[DFT (PBEsol)] hexagonal intermetallic CaCuIn in P-62m: lowest optical phonon at the zone centre (negative if imaginary) = 81.70 cm⁻¹
[PET-MAD-S 1.6 (machine-learned potential)] tetragonal intermetallic PtAuAgZn in P4mm: lowest optical phonon at the zone centre (negative if imaginary) = 57.11 cm⁻¹
[DFT (PBEsol)] orthorhombic hafnium chromium nitride Hf2CrN3 in Immm: lowest optical phonon at the zone centre (negative if imaginary) = 135.2 cm⁻¹
[DFT (PBEsol)] tetragonal intermetallic CrMnAl in I4mm: lowest optical phonon at the zone centre (negative if imaginary) = 281.3 cm⁻¹
[WC] rhombohedral intermetallic Ba2NiZn in R3m: lowest optical phonon at the zone centre (negative if imaginary) = 43.58 cm⁻¹
[DFT (PBEsol)] rhombohedral Sc2SbS in R-3m: lowest optical phonon at the zone centre (negative if imaginary) = 166.1 cm⁻¹
[DFT (PBEsol)] La3BiS2 in P-3m1: lowest optical phonon at the zone centre (negative if imaginary) = 78.81 cm⁻¹
[DFT (PBEsol)] cubic calcium rhodium phosphide CaRhP in P213: lowest optical phonon at the zone centre (negative if imaginary) = 78.35 cm⁻¹
[SevenNet-0 (machine-learned potential)] Zr6CO2 in P-31m: lowest optical phonon at the zone centre (negative if imaginary) = 42.40 cm⁻¹
[DFT (PBEsol)] tetragonal strontium iridium nitride Sr2IrN2 in I4/mmm: lowest optical phonon at the zone centre (negative if imaginary) = 108.8 cm⁻¹
[DFT (PBEsol)] Ni2AuIn in P6mm: lowest optical phonon at the zone centre (negative if imaginary) = 34.75 cm⁻¹
[SevenNet-0 (machine-learned potential)] tetragonal intermetallic RuRh4 in I4/m: lowest optical phonon at the zone centre (negative if imaginary) = -61.11 cm⁻¹
[DFT (PBEsol)] Zr2PtNi2 in P4/mbm: lowest optical phonon at the zone centre (negative if imaginary) = 78.33 cm⁻¹
[PET-OMAD-S (machine-learned potential)] CaMgYZn in P4mm: lowest optical phonon at the zone centre (negative if imaginary) = 112.4 cm⁻¹
[MACE-MPA-0 (machine-learned potential)] rhombohedral hafnium nickel silicide HfNiSi in R-3m: lowest optical phonon at the zone centre (negative if imaginary) = 14.01 cm⁻¹
[DFT (PBEsol)] tetragonal intermetallic Ti3Ni5 in P4/mmm: lowest optical phonon at the zone centre (negative if imaginary) = 90.80 cm⁻¹
[PET-OMat-S (machine-learned potential)] tetragonal AlIn2As2Sb in I-4m2: lowest optical phonon at the zone centre (negative if imaginary) = 42.39 cm⁻¹
[DFT (PBEsol)] K2LiScCl6 in I4/m: lowest optical phonon at the zone centre (negative if imaginary) = 19.31 cm⁻¹
[DFT (PBEsol)] tetragonal intermetallic SrCa5Mg4 in P4/mmm: lowest optical phonon at the zone centre (negative if imaginary) = 46.47 cm⁻¹
[PET-MAD-S 1.6 (machine-learned potential)] monoclinic strontium gallium germanide Sr2Ga2Ge in C2/m: lowest optical phonon at the zone centre (negative if imaginary) = 37.80 cm⁻¹
[DFT (PBEsol)] cubic hafnium zirconium nitride Hf6Zr2N in Fm-3m: lowest optical phonon at the zone centre (negative if imaginary) = 48.61 cm⁻¹
[DFT (PBEsol)] orthorhombic zirconium cobalt silicide Zr2CoSi in Pmc21: lowest optical phonon at the zone centre (negative if imaginary) = 74.43 cm⁻¹
[PET-MAD-S 1.6 (machine-learned potential)] hexagonal francium yttrium oxide FrYO2 in P63/mmc: lowest optical phonon at the zone centre (negative if imaginary) = 25.09 cm⁻¹
[PET-OMat-S (machine-learned potential)] monoclinic intermetallic BaSr3Cu2 in C2/m: lowest optical phonon at the zone centre (negative if imaginary) = 25.32 cm⁻¹